Simulation summary

At the rev-vdW-DF2 level, the band of the O-H stretch of weakly hydrogen-bonded OH bonded to Si (the higher in wavenumber of 2 such; 2 modes per cell) at the reacting site before the step O-HfCl3* + glycol → O-HfCl2(OCH2CH2OH)* + HCl (earlier: HfCl4 binds at O-H and loses Cl as HCl) on hydroxylated α-cristobalite SiO2(101) (single silanols, 4.9 OH/nm²) (1.6 nm² supercell) shows a mean bond length ⟨r⟩ of the stretching bonds of 0.974 Å. At the ωB97M-V/C-PCM//B3LYP-D4 level, the aqueous cleavage of the Nb-N bond of NbO(OH)2-NHNbO(OH)2 (a cluster model of the oxidised surface of a nitride of Nb) by H2O2 (keeping its O-O bond) (3 further explicit waters, etchant at 1 mol/L, a path on which the metal first binds the new group) (remark: this method missed its lab check; the metal has fewer neighbors than in many solids, so may react far more easily than its film; the metal may hold too few waters; ωB97M-V's barriers on metals are below measured ones; forms with a further bridge, which can be much lower, were left out) shows an overall free-energy barrier ΔG‡ (25 °C, largest climb from the reactants or any earlier minimum) of 4.9 kJ/mol and a base-10 logarithm of the per-bond Eyring rate in s⁻¹ at 25 °C and an etchant concentration of 1 mol L⁻¹ of 11.9. At the ωB97X-D3(BJ) level, the bimolecular oxidative-addition reaction between MoBr4(g) and CH3CH2I(g) producing Mo(C2H5)Br4I(g) shows an internuclear distance R(C-I) of the ruptured bond in the reaction product of 2.90 Å, a C–I Mayer bond order in the product (broken bond) of 0.06, a newly formed Mo–C bond distance in the product of 2.21 Å, a Mayer bond order (MBO) of the newly formed Mo–C bond in the product of 0.90, a newly formed Mo–I bond distance in the product of 2.70 Å and a Mayer bond order (MBO) of the newly formed Mo–I bond in the product of 1.19. At the r²SCAN level, a Ga atom (neighbours O at 1.87, 1.87 and 1.89 Å; nearest metal In at 2.95 Å; 1.66 Å from the defect) with the most spin in its sphere at an O vacancy holding one H (charge 0; as H on metal; the missing O was bonded to 1 In and 2 Ga; nearest metals Ga at 1.7 Å, In at 1.9 Å, Ga at 2.3 Å, Ga at 3.3 Å and In at 3.4 Å) in a-In-Ga-O (cation ratio In:Ga = 1:5) (remark: a learned potential made the glass; this form is never the stable one in HSE06) shows an integrated s spin density within the atom's PAW sphere of 0.149 electrons, a p spin population ρ_p inside the atom's PAW sphere of 0.109 electrons and a l = 2 spin population in the atom's PAW augmentation sphere of 0.008 electrons. At the DD-PBE0 on r²SCAN geometries level, an extra Ta atom in amorphous Si3N4 (charge +2, Fermi level at mid-gap, mean over cells' lowest sites) (remark: not checked against measurements; a learned potential made the glass; the guest binds to a flaw of the glass in some cells) shows an incorporation energy relative to an isolated Ta atom of -5.90 eV. According to ωB97M-V//r²SCAN+rVV10, the reaction Hf* + 4 F* + 4 HCOOH(g) → Hf vacancy + Hf(HCOO)4(g) + 4 HF(g) at a top Hf atom (originally bonded to 6 F; already out on the surface, 6.3 Å from its lattice site) on fluorinated m-HfO2(-111) with 18.3 F/nm² (for a reconstructed variant of the surface, lateral cell area 1.31 nm²) (remark: r2SCAN+rVV10 missed its lab check on which materials etch; the last uptake includes an O atom's return to its site; the surface has many rebuilt forms, and lower ones may exist; the surface is metastable, as it has a lower form) has an overall reaction energy per removed atom of 3.07 eV. According to LAK on r²SCAN geometries, an In atom (with a share of the trapped electrons; neighbours O at 2.08, 2.22, 2.25 and 2.56 Å; nearest metal Ga at 2.68 Å; 5.34 Å from the defect) at interstitial H (charge -1; as a hydroxyl; nearest metals Ga at 2.6 Å, Ga at 2.6 Å, Ga at 2.8 Å, Ga at 3.4 Å and Zn at 3.4 Å) in amorphous In-Ga-Zn oxide (In:Ga:Zn = 2:3:1) (remark: such values missed their lab check, which had only other elements; a learned potential made the glass; it may ionize in a larger cell; metals trap two of the electrons, and in HSE06 such forms are almost never as stable as charge +1) has a ¹¹⁵In quadrupolar coupling constant C_Q of -336 MHz and a quadrupolar asymmetry of 0.57. At the HSE06 level, a near-interface Ge vacancy in pseudomorphic Ge on Si(001) (0.7 Å into the Ge from interface 1, at a site bonded to 2 Ge + 2 Si) (remark: one site in one model; this method missed its lab check) shows an isotropic part of the 73Ge hyperfine tensor at the atom with the largest spin, charge state -1 of -213.4 MHz. According to HSE06, N in place of O with additional F near the interface of amorphous SiO2 atop amorphous InGaZnO4 in model 2 (3.5 angstroms inside the InGaZnO4 (amorphous) from interface 1) (remark: one site in one model; its depth differs with its charge; not checked against measurements) has a fluorine binding energy (positive when bound, relative to the free atom) for a charge-conserving reaction at q = -1 of 2.36 eV and a binding energy with respect to atomic F (positive = exothermic binding) at E_F = E_C of amorphous InGaZnO4 of 3.61 eV. According to harmonic transition-state theory on r²SCAN+rVV10//rev-vdW-DF2, the reaction ScCp2Cl* → ScCpCl* + (Cp)* on Al/Sc-terminated Al3Sc(111) precovered with 5.4 C2H5 per nm² (2.03 nm² surface supercell) (remark: the same calculation in rev-vdW-DF2 missed its lab check on clean surfaces' barriers; the layer rearranges into a higher form than its reference, and a lower one may exist; may be too fast, as any rise to the separated fragments isn't counted; DFT didn't follow the whole path) has a decadic logarithm of the forward rate coefficient in s⁻¹ at 200 °C of -18.1, a decadic logarithm of the forward rate coefficient in s⁻¹ at 300 °C of -12.7, a decadic logarithm of the forward rate coefficient in s⁻¹ at 400 °C of -8.9 and a log10 γ (reaction probability per gas-phase collision with the surface, no blocking by the layer, 300 °C) of -24.3. At the rev-vdW-DF2 level, AlClI2 on Al-terminated Ni2Al3(10-11) (remark: this method missed its lab check) shows a binding energy to the surface (negative if bound) of -2.85 eV and a ΔE_f [Al(s), HCl(g), HI(g), H2(g) reference] of -5.65 eV. According to harmonic transition-state theory on r²SCAN+rVV10//rev-vdW-DF2, the reaction SiHCl3* → SiHCl2* + Cl* on Si-terminated tetragonal MoSi2(112) precovered with 19.4 Mo per nm² (1.24 nm² cell) (remark: the same calculation in rev-vdW-DF2 missed its lab check on clean surfaces' barriers; an adsorbed state may be short-lived; it may split as it lands; no saddle was found on the path; further bonds break past the saddle) has a decadic logarithm of the forward rate coefficient in s⁻¹ at 200 °C of 10.5, a decadic logarithm of the forward rate coefficient in s⁻¹ at 300 °C of 11.0 and a decadic logarithm of the forward rate coefficient in s⁻¹ at 400 °C of 11.4. According to rev-vdW-DF2, H2 adsorbed on Al/Rh-terminated RhAl(110) precovered with 13.8 H per nm² (1.01 nm² cell) has a net Bader charge of the adsorbate of 0.00 e, a work function change upon adsorption, ΔΦ of -0.01 eV and a highest harmonic wavenumber of the adsorbate of 4279 cm-1. According to r²SCAN+rVV10, one adsorbed Ta atom on the bare (100) surface of MgO (remark: functionals disagree on its spin) has a nearest-neighbour distance to O at the saddle point for the most facile hop of 2.38 Å, a height h at the TS of the most favorable hop, above the top atom of the clean surface of 2.06 Å, a Bader charge at the saddle point of the lowest-barrier hop of -0.05 e and a Hirshfeld spin moment (absolute value) of the diffusing adatom at the top of the lowest hopping barrier of 2.65 Bohr magnetons. According to harmonic transition-state theory on rev-vdW-DF2, the reaction SiH2I2* → SiH2I* + I* on Si-terminated C54-TiSi2(111) precovered with 3.9 (Cp) per nm² (1.82 nm² surface supercell) (remark: this method missed its lab check on clean surfaces' barriers; the layer has a lower arrangement that the search missed; the barrier may be far too high, as the top wasn't joined to the reactant; any barrier to entering the layer is left out; no saddle, as the path falls straight to the products) has a log10 γ (reaction probability per gas-phase collision with the surface, no blocking by the layer, 300 °C) of -7.9. At the PBEsol + non-self-consistent spin-orbit coupling on rescaled r²SCAN geometries level, a self-supporting film (orientation (01-11), thickness 1.87 nm) of trigonal tantalum heminitride (space group P-3m1) (24-atomic-layer slab, both surfaces Ta-terminated, unrelaxed spacing of 0.18 Å to the subsurface N layer, T = 300 K, transport along [2-1-10]) (remark: not checked against measurements) shows a ballistic conductance per unit width at E − E_F = -0.2 eV of 10.6 G₀/nm, a ballistic conductance per unit width at E − E_F = -0.1 eV of 12.2 G₀/nm, a ballistic conductance per unit width at E − E_F = +0.1 eV of 13.9 G₀/nm and a ballistic conductance per unit width at E − E_F = +0.2 eV of 14.6 G₀/nm. According to PBEsol, an isolated Ta adatom on Zr(0001) has an exchange-reaction energy with a surface atom of -1.351 eV. At the rev-vdW-DF2 level, HI adsorbed on CO-precovered Rh(111) with 9.9 CO per nm² (1.01 nm² surface supercell) (remark: the layer rearranges into a higher form than its reference, and a lower one may exist) shows a shortest I–Rh bond length between adsorbate and surface of 2.71 Å and an I–H bond length in the adsorbate of 1.66 Å. At the RPBE//r²SCAN+rVV10 level, the reaction Hf* + 4 F* + 4 Zn(C2H5)2(g) → Hf vacancy + Hf(C2H5)4(g) + 4 ZnF(C2H5)(g) at a top Hf atom (originally bonded to 6 F) on HfF4(-111) slab (surface unit cell of 1.78 nm²) (remark: r2SCAN+rVV10 missed its lab check on which materials etch) shows an overall reaction energy per removed atom of 6.17 eV. At the PBE0-D3(BJ)//ωB97X-D3(BJ) level, the gas-phase reaction RhF6 + CH3SH → Rh(CH3S)F5 + HF (remark: the same calculation in ωB97M-V missed its lab check on transition metals' reaction enthalpies; spin-contaminated; a ground state's spin is unsure; a species has a lower, rearranged form) shows a Δ_rH(298 K) of -215.6 kJ/mol. At the TASK on r²SCAN+rVV10 geometries level, 2H-MoSe2 (P63/mmc) with Sb on 1% of the Se sites (3.2×10²⁰ cm⁻³) (bulk layered crystal, periodic array of neutral dopants, at the undoped r2SCAN+rVV10 lattice, no spin-orbit coupling) (remark: not checked against measurements) shows a free-hole density normalized to the dopant density (p/N_dop) of 1. According to ωB97X-D3(BJ), gaseous Ru(NH2)2Cl4 (remark: spin-contaminated; a species has a lower, rearranged form) has a permanent dipole moment of 0.58 D. According to HSE06, Ga-on-Si substitution near the SiO2/polar Al0.25Ga0.75N interfaces (a-SiO2, 6.0 Å from interface 1 on metal-polar Al0.25Ga0.75N(0001), site with 4 O neighbours) (remark: one site in one model; includes a wider rearrangement of the stack; involves a charge at which the stack's own anions bond to each other; this method missed its lab check) has an effective correlation energy U_eff at charge state 0 of 0.39 eV. According to r²SCAN on HSE06 geometries, Pd on Al's site in α-Al2O3 (space group R-3c) (charge 0, spin 1/2, about C1 symmetry, nucleus: O with 4 Al at 1.85 to 1.98 Å, 4.7 Å from the atom with the most spin) (remark: in a test radical the isotropic part was over 25% off the all-electron value) has an isotropic hyperfine parameter a for ¹⁷O of -4.49 MHz and an A_dip(¹⁷O) (A∥ = A_iso + 2A_dip) of -1.62 MHz.